Calculated properties

With PBEsol, we obtain for a neutral vacant oxygen site (Va_O) in TiO2 (titanium oxide) (P6_222) (27-atom cell) an average nearest-neighbor outward relaxation at the defect site of -0.162 Å and a maximum host-atom displacement of 0.342 Å.